1. cubic YFeNi4C8 (yttrium iron nickel carbide) [F-43m], with the lattice vectors of YFeNi4O8: PBE+rVV10L calculated E_gap 0.00 eV
2. cubic BaSrHf2O6 (barium strontium hafnium oxide) [Fm-3m]: revPBE calculated E_gap 3.75 eV